Calculated properties

When Au2MgCa in P4/mmm (applied [100]–[001] shear of +1.2%) is calculated with HSE06, the density of states within about 0.2 eV of the Fermi level is 0.357 states/eV per atom, the mean Fermi velocity is 8.761 10⁵ m/s, the energy relative to the unstrained cell is 0.243 meV/atom and the shear stress is 0.291 GPa.
When ZnSc2Sb in Amm2 (at the lattice parameters of Y2ZnSb) is calculated with HISS+SOC, the density of states within about 0.2 eV of the Fermi level is 0.551 states/eV per atom and the mean Fermi velocity is 4.102 10⁵ m/s.
We ran r2SCAN+SOC on CrB-type NbB (applied [001]–[010] shear of +3%) and found that its density of states within about 0.2 eV of the Fermi level is 0.227 states/eV per atom, its mean Fermi velocity is 6.085 10⁵ m/s, its energy relative to the unstrained cell is 6.424 meV/atom and its shear stress is 5.984 GPa.
When Cu4ZrIn in F-43m is calculated with r2SCAN, the density of states within about 0.2 eV of the Fermi level is 0.578 states/eV per atom.
We ran HSE06 on RuTaNbC in P-6m2 and found that its density of states within about 0.2 eV of the Fermi level is 0.488 states/eV per atom.
When Bi2Ni in C2/m (+0.8% uniaxial deformation along [001]) is calculated with vdW-DF2, the density of states within about 0.2 eV of the Fermi level is 0.481 states/eV per atom.
When ZrNb2Te6 in P-31m is calculated with HSE06, the density of states within about 0.2 eV of the Fermi level is 0.528 states/eV per atom.
We ran WC on delta-WN in P-6m2 and found that its density of states within about 0.2 eV of the Fermi level is 0.504 states/eV per atom and its mean Fermi velocity is 7.227 10⁵ m/s.
We ran TM on In2Al3ZnCa3 in P-62m and found that its density of states within about 0.2 eV of the Fermi level is 0.404 states/eV per atom.
When Rh2WMg in P4/mmm (+4.5% equibiaxial strain in (100)) is calculated with HSE06, the density of states within about 0.2 eV of the Fermi level is 0.526 states/eV per atom and the mean in-plane stress, positive in tension is 13.89 GPa.
We ran r2SCAN on Co2YP2 in I4/mmm (-1.6% equibiaxial strain in (100)) and found that its density of states within about 0.2 eV of the Fermi level is 0.312 states/eV per atom, its spin polarisation near the Fermi level is 4.13 %, its largest spin moment on one atom is 0.841 μB, its energy relative to the unstrained cell is 7.681 meV/atom and its mean in-plane stress, positive in tension is -5.773 GPa.
We ran PBEsol on NiB in I4_1/amd and found that its density of states within about 0.2 eV of the Fermi level is 0.576 states/eV per atom and its energy relative to the Cmcm structure is 15.41 meV/atom.
We ran WC on Zn2AgBa in Fm-3m (at the lattice parameters of BaMgZn2) and found that its density of states within about 0.2 eV of the Fermi level is 0.845 states/eV per atom and its mean Fermi velocity is 4.328 10⁵ m/s.
When AuPt2Zn in I-4m2 (-3% biaxial strain in the (001) plane) is calculated with HSE06, the density of states within about 0.2 eV of the Fermi level is 0.428 states/eV per atom, the mean Fermi velocity is 6.338 10⁵ m/s, the energy relative to the unstrained cell is 13.23 meV/atom and the mean in-plane stress, positive in tension is -5.020 GPa.
We ran HSE06+D3(BJ) on ZrSeTe in P-3m1 and found that its density of states within about 0.2 eV of the Fermi level is 0.198 states/eV per atom.
When MoNb5 in Cmmm is calculated with r2SCAN, the density of states within about 0.2 eV of the Fermi level is 1.216 states/eV per atom.
When Zn2Zr3Y2 in R3m (at the lattice parameters of La2Zr3Zn2) is calculated with PBEsol (remark: doubtful: the average over energy may be far from the value at the Fermi level itself, and can even change the other way), the density of states within about 0.2 eV of the Fermi level is 0.699 states/eV per atom.
We ran PBEsol on RhLaAs in I4_1md (-0.75% equibiaxial strain in (001)) and found that its density of states within about 0.2 eV of the Fermi level is 0.549 states/eV per atom, its energy relative to the unstrained cell is 0.811 meV/atom and its mean in-plane stress, positive in tension is -0.819 GPa.
We ran SCAN on AlCuNiTi in F-43m (pressure: 8 GPa) and found that its density of states within about 0.2 eV of the Fermi level is 0.458 states/eV per atom and its mean Fermi velocity is 3.496 10⁵ m/s.
When Ta2Al in P63/mmc is calculated with LDA (VWN), the density of states within about 0.2 eV of the Fermi level is 0.662 states/eV per atom.
We ran LDA on Sn2AuAg2 in P3m1 (pressure: 3 GPa) (remark: doubtful: the cells may differ in a second way, such as a distortion that only some of them made, so their differences needn't come from the stated change) and found that its density of states within about 0.2 eV of the Fermi level is 0.366 states/eV per atom.
When MoVIr2 in P4/mmm is calculated with TM, the density of states within about 0.2 eV of the Fermi level is 0.884 states/eV per atom and the mean Fermi velocity is 4.508 10⁵ m/s.
We ran PBEsol on CoCuPd8 in Cmmm (at 3 GPa) and found that its density of states within about 0.2 eV of the Fermi level is 1.520 states/eV per atom, its spin polarisation near the Fermi level is -38.42 % and its largest spin moment on one atom is 2.118 μB.
In experiments on unstrained V2O3 (R-3c), the ordered moment is 1.2 μB (for V). When corundum V2O3 in R-3c (-2% biaxial strain in the (11-20) plane) is calculated with PBEsol, the density of states within about 0.2 eV of the Fermi level is 0.354 states/eV per atom, the spin polarisation near the Fermi level is 36.32 %, the largest spin moment on one atom is 0.841 μB, the energy relative to the unstrained cell is 10.04 meV/atom and the mean in-plane stress, positive in tension is -8.370 GPa.